Simulation summary

Crystal	Space group	measured	Functional	Result
Li2IrSn	F-43m	-	GGA-PBE	density 8.70 g/cm³; energy above competing phases -70 meV/atom; cohesive energy 3.83 eV/atom; states at Fermi level 0.39 per eV per atom
Tl2PbF4	I4/mmm, tetragonal	-	GGA-PBE	density 7.02 g/cm³; energy above competing phases 0 meV/atom; cohesive energy 3.66 eV/atom
Bi2ThO4F2	C2/m, monoclinic	-	r²SCAN	density 8.94 g/cm³; cohesive energy 5.28 eV/atom
Ba2TiNbO6	Fm-3m, cubic	-	r²SCAN	density 6.40 g/cm³; energy above competing phases -4 meV/atom; cohesive energy 6.50 eV/atom; states at Fermi level 0.23 per eV per atom
RbTlBr3	P21/c, monoclinic	-	r2SCAN+rVV10	density 4.68 g/cm³; energy above competing phases 117 meV/atom; cohesive energy 2.67 eV/atom
NaNi3O6	Cm, monoclinic	-	r2SCAN+U	density 4.26 g/cm³; energy above competing phases 37 meV/atom
Cs2HgPdF6	P4/mmm, tetragonal	-	r²SCAN	density 6.33 g/cm³; cohesive energy 3.29 eV/atom
Rb3LaBi2	Ibam, orthorhombic	-	r2SCAN+rVV10	density 4.49 g/cm³; energy above competing phases 72 meV/atom; cohesive energy 2.65 eV/atom
CsMnSb	P63/mmc	-	r2SCAN+rVV10	density 4.51 g/cm³; energy above competing phases 188 meV/atom; cohesive energy 2.70 eV/atom
LiCa2Cd2Tl	Cmcm, orthorhombic	-	r²SCAN	density 5.69 g/cm³; energy above competing phases 45 meV/atom; cohesive energy 2.02 eV/atom; states at Fermi level 0.48 per eV per atom
Cs3CuCl2F3	P-1, triclinic	-	r²SCAN	density 3.81 g/cm³; energy above competing phases 37 meV/atom; cohesive energy 3.51 eV/atom
Ba2AgAuBi2	P-6m2, hexagonal	-	r²SCAN	density 8.30 g/cm³; energy above competing phases 1 meV/atom; cohesive energy 3.35 eV/atom; states at Fermi level 0.033 per eV per atom
Mn2Se3	P-6m2, hexagonal	-	r²SCAN	density 5.04 g/cm³; energy above competing phases 69 meV/atom; cohesive energy 3.52 eV/atom; states at Fermi level 0.44 per eV per atom
Zn(OH)2	P212121, orthorhombic	density 3.053 g/cm³ (ε)	r2SCAN+rVV10	density 3.21 g/cm³; energy above competing phases 8 meV/atom; cohesive energy 3.71 eV/atom
CoRuF6	R-3, rhombohedral	-	GGA-PBE	density 4.18 g/cm³; energy above competing phases -51 meV/atom; cohesive energy 4.09 eV/atom; states at Fermi level 0.80 per eV per atom
Pr2O2Se	P-3m1	density 6.65 g/cm³ (hexagonal)	GGA-PBE	density 6.41 g/cm³; energy above competing phases -104 meV/atom
CaLuAlO4	Aem2, orthorhombic	-	r²SCAN	density 6.57 g/cm³; energy above competing phases 36 meV/atom; cohesive energy 6.52 eV/atom
BaMoO3	P4/mmm, tetragonal	BaMoO3 (cubic perovskite, Pm-3m): density 7.08 g/cm³ (theoretical density)	r2SCAN+U	density 6.89 g/cm³; energy above competing phases -40 meV/atom; states at Fermi level 0.14 per eV per atom
Ca3MgCo2Ni6	Pm, monoclinic	-	GGA-PBE	density 5.65 g/cm³; energy above competing phases 46 meV/atom; cohesive energy 3.93 eV/atom; states at Fermi level 0.86 per eV per atom
LaAuO2(SeO3)	P-1, triclinic	-	r2SCAN+rVV10	density 6.44 g/cm³; cohesive energy 4.74 eV/atom
Ca2HgTeO6	P21/c, monoclinic	-	r²SCAN	density 6.33 g/cm³; energy above competing phases 28 meV/atom; cohesive energy 4.35 eV/atom
Ba2MnSnO6	R-3m, rhombohedral	-	r²SCAN	density 6.53 g/cm³; energy above competing phases 75 meV/atom; cohesive energy 5.23 eV/atom
CsRb4Au5	I4/m, tetragonal	-	GGA-PBE	density 5.21 g/cm³; energy above competing phases 15 meV/atom; cohesive energy 2.17 eV/atom
Rb2MgHfS4	C2, monoclinic	-	r2SCAN+rVV10	density 3.40 g/cm³; energy above competing phases 111 meV/atom; cohesive energy 4.42 eV/atom